Calculated properties

Formula & Symmetry & Theory & Remark & Result \\
\hline
monoclinic calcium silver copper sulfide Ca$_{2}$AgCuS$_{4}$ & C2/m & PET-OMAD-S (machine-learned potential) & without LO-TO splitting & ω$_{max}$(Γ) 309 cm^-1 \\
monoclinic magnesium lead tin selenide MgPb$_{2}$SnSe$_{4}$ & C2/m & PET-OMat-S (machine-learned potential) & - & volume 27.2 Å^3/atom \\